Calculated properties

Q: What does rev-vdW-DF2 give for an ordered monolayer of the carboxylic acid C9H18O2 (R-COOH → RCOO* + ½ H2, R = octyl) on bare Ir(111) (5.24 molecules per nm², 1 per cell)?
A: The gauche defect count of the molecular tails is 0 per cell, the mean number of adsorbate–substrate bonds is 2 per molecule and the average O(molecule)–Ir(surface) bond distance is 2.11 Å.

Task: estimate the rev-vdW-DF2 result for an ordered monolayer of the carboxylic acid C12H24O3 (R-COOH → RCOO* + H*, R = 11-hydroxyundecyl, H* on a surface anion) on bare monoclinic HfO2(001) (3.79 molecules per nm², 1 per cell) (remark: includes a rearrangement of the surface).
Answer: gauche defect count of the molecular tails 0 per cell, mean number of adsorbate–substrate bonds 3 per molecule and average O(molecule)–Hf(surface) bond distance 2.34 Å

Q: What does rev-vdW-DF2 give for an ordered monolayer of the alcohol C10H5F17O (R-OH → RO* + H*, R = 1H,1H,2H,2H-perfluorodecyl, H* on a surface anion) on bare rutile TiO2(110) (2.61 molecules per nm², 1 per cell) (remark: sensitive to the slab's thickness)?
A: The gauche defect count of the molecular tails is 0 per cell, the mean number of adsorbate–substrate bonds is 1 per molecule and the adsorbate–substrate bond distance r(O–Ti) is 1.82 Å.

Q: What does rev-vdW-DF2 give for an ordered monolayer of the alcohol C4H10O (R-OH → RO* + H*, R = butyl, H* on a surface anion) on bare GaN(10-10) (2.43 molecules per nm², 2 per cell)?
A: The gauche defect count of the molecular tails is 0 per cell, the mean number of adsorbate–substrate bonds is 1 per molecule and the average O(molecule)–Ga(surface) bond distance is 1.84 Å.

Q: What does rev-vdW-DF2 give for an ordered monolayer of the alcohol C8H18O (R-OH → RO* + H*, R = octyl, H* on a surface anion) on clean RuO2(110) surface (2.55 molecules per nm², 1 per cell) (remark: r2SCAN+rVV10's magnetism here may be an artefact; without spin, though the layer may be magnetic)?
A: The gauche defect count of the molecular tails is 0 per cell, the mean number of adsorbate–substrate bonds is 1 per molecule and the adsorbate–substrate bond distance r(O–Ru) is 1.95 Å.

Q: What does rev-vdW-DF2 give for an ordered monolayer of the silanetriol C10H7F17O3Si (O-H* + R-Si(OH)3 → O-Si(OH)2R* + H2O, R = 1H,1H,2H,2H-perfluorodecyl) on hydroxylated wurtzite ZnO(0001), with 5.6 bridging OH per nm² (2.22 molecules per nm², 2 per cell) (remark: the polar slab has an unscreened field; the silanes aren't cross-linked; protons moved, so the layer isn't quite the equation's product; includes a rearrangement of the surface)?
A: The gauche defect count of the molecular tails is 0 per cell, the mean number of adsorbate–substrate bonds is 2.5 per molecule, the average Si(molecule)–O(surface) bond distance is 1.66 Å and the average O(molecule)–Zn(surface) bond distance is 1.98 Å.

Task: estimate the rev-vdW-DF2 result for an ordered monolayer of the silanetriol C8H20O3Si (O-H* + R-Si(OH)3 → O-Si(OH)2R* + H2O, R = octyl) on hydroxylated monoclinic ZrO2(-111) with 4.5 bridging OH per nm² (4.51 molecules per nm², 2 per cell) (remark: the silanes aren't cross-linked; includes a rearrangement of the surface).
Answer: gauche defect count of the molecular tails 0 per cell, mean number of adsorbate–substrate bonds 2 per molecule, average Si(molecule)–O(surface) bond distance 1.64 Å and average O(molecule)–Zr(surface) bond distance 2.40 Å

Q: What does rev-vdW-DF2 give for an ordered monolayer of the thiol C18H38S (R-SH → RS* + ½ H2, R = octadecyl) on bare Al(111) substrate (4.84 molecules per nm², 1 per cell)?
A: The gauche defect count of the molecular tails is 0 per cell, the mean number of adsorbate–substrate bonds is 2 per molecule and the average S(molecule)–Al(surface) bond distance is 2.45 Å.